Computed values

At the a collision-limit estimate on r²SCAN-D4//PBE0-D3(BJ) with Lindemann falloff level, the gas-phase reaction Cu(hfac)2 → Cu(hfac) + hfac (hfac: hexafluoroacetylacetonate) (remark: not checked against measurements) shows a log10 of an upper bound on the rate constant in s⁻¹ (300 °C, in 100 Pa of N2) of -10.2.
According to HISS, interstitial Rh in wurtzite GaN in P63mc (net spin 1 μB at charge 0 and 0 μB at charge -1, in a metastable form at charge 0) (remark: this method missed its lab check) has a transition level above valence band (0/-1) of 3.04 eV and a transition level below conduction band (0/-1) of 1.02 eV.
At the PBEsol ΔSCF on r²SCAN+rVV10 geometries level, a surface Ti atom (bonded to 5 N, and to N of the adsorbate; 0.1 Å below the adsorbate-free surface's top heavy atom) beside intact adsorbed aniline on clean TiN(100) surface (adsorbed at a surface density of 0.86 × 10¹⁴ per cm²) (remark: its lab check passed, but had no case like this) shows a core-level Ti 2p3/2 binding-energy shift (relative to the substrate's own line) of 0.07 eV.
At the RPBE//r²SCAN+rVV10 level, the reaction Hf(NMe2)4 → Hf(NMe2)3* + NMe2* (Hf(NMe2)4 = tetrakis(dimethylamido)hafnium) on bare C54-TiSi2(001) (1.57 nm² cell) (remark: r2SCAN+rVV10 missed its lab check on barriers; the slab has a lower form) shows an activation barrier (from the adsorbed state) of 0.60 eV and a transition-state energy (relative to the separated reactants) of 0.17 eV.
At the optB88-vdW//r²SCAN+rVV10 level, the reaction [C4H9S]* + HfCpCl3 → Cl* + [C4H9S]Hf(C5H5)Cl2 (HfCpCl3 = trichloro(cyclopentadienyl)hafnium) at a full inhibitor layer of butanethiol (bound by BuSH → C4H9S* + ½ H2; 5.7 per nm²) on clean ruthenium (0001) surface (cell footprint 1.57 nm²) (remark: not checked against measurements; from a constrained structure, not a true saddle) shows a transition-state energy (relative to the separated reactants) of 4.01 eV and an activation barrier (from the adsorbed state) of 4.66 eV.
According to DFT-r2SCAN, the Cl-H pair (Cl_S–H_i) in 2H-WS2 in No. 194 (2H stacking, cell parameters taken from experiment, defect charge 0) (remark: such values missed their lab check, which had only other elements) has an initial-state W 4f binding-energy shift from the perfect crystal (one atom 2.5 Å from the defect's centre, the lower in value of 2 sorts there) of -0.73 eV, an initial-state W 4f binding-energy shift from the perfect crystal (mean over 2 atoms 2.5 Å from the defect's centre, the higher in value of 2 sorts there) of 0.23 eV, an initial-state S 2p binding-energy shift from the perfect crystal (mean over 3 atoms 3.0 Å from the defect's centre) of -0.04 eV, an initial-state S 2p binding-energy shift from the perfect crystal (mean over 2 atoms 3.2 Å from the defect's centre) of 0.02 eV, an initial-state S 2p binding-energy shift from the perfect crystal (mean over 2 atoms 3.5 Å from the defect's centre) of 0.06 eV and an initial-state S 2p binding-energy shift from the perfect crystal (mean over 2 atoms 3.6 Å from the defect's centre) of 0.01 eV.
According to ωB97X-D3(BJ), gaseous nPrOH⁺ (doublet, cation of: 1-propanol) has a shortest C-H bond length of 1.089 Å, a longest C-H bond length of 1.103 Å, a shortest C-C bond length of 1.482 Å, a longest C-C bond length of 1.849 Å, a C-O bond length of 1.317 Å and a O-H bond length of 0.973 Å.
At the DFT-HSE06 level, the vacancy-Cl pair (Vac_Si–Cl_i) in diamond cubic Si (M_tot = 1 μ_B at q = +2, M_tot = 0 μ_B at q = +1) (remark: may be a broken-symmetry spin state; such values missed their lab check) shows a relaxation energy (charge +2, from the geometry of charge +1) of 0.09 eV, a Huang Rhys factor (charge +2, from the geometry of charge +1) of 5.1, an effective phonon energy (charge +2, along the +2/+1 configuration coordinate) of 18 meV, a relaxation energy (charge +1, from the geometry of charge +2) of 0.07 eV, a Huang Rhys factor (charge +1, from the geometry of charge +2) of 4.2 and an effective phonon energy (charge +1, along the +2/+1 configuration coordinate) of 17 meV.
According to r²SCAN+rVV10, one V atom on a free-standing InSe monolayer missing one Se atom from its upper face (adsorbed from above) has a Bader charge of V of 0.86 e, a Hirshfeld moment of V of 2.96 μB, a net spin moment of 3 μB, a shortest V-Se distance of 2.62 Å and a shortest V-In distance of 2.72 Å.
At the rev-vdW-DF2 level, cyclo[CCCHCHCH] adsorbed on Al-terminated γ-TiAl(110) shows a shortest bond from adsorbate C to surface Ti of 2.14 Å, a shortest bond from adsorbate C to surface Al of 2.28 Å, a longest C-C bond length within the adsorbate of 1.59 Å and a C-H bond length within the adsorbate of 1.09 Å.
According to r²SCAN+rVV10, a 4-atom W nucleus on F-covered α-Al2O3(0001) with an areal density of 15.3 bridging F atoms per nm² (without surface reaction) (remark: this method missed its lab check; the flat form isn't level) has an energy of the heaped or upright form less the flat-lying form of -0.30 eV.
At the r²SCAN+rVV10//rev-vdW-DF2 level, the reaction Al(C2H5)2(EtCp)* → Al(C2H5)2* + (EtCp)* on Al/Ni-terminated NiAl(110) (remark: the same calculation in rev-vdW-DF2 missed its lab check; a bond is so stretched that an adsorbate may be little more than its pieces; only an estimate, as no saddle converged) shows an activation barrier from the adsorbed reactant of 0.43 eV.